Calculated properties

InGaS2 (space group P-3m1)
functional: PBE+D3(BJ)
lowest zone-centre optic mode frequency (negative when imaginary): 21.64 cm^-1

BiRuFe2O6 (space group R3)
functional: revTPSS
remark: doubtful: the run may have ended in a false, metastable or unconverged electronic or spin state
net magnetization: 0.09 μB/atom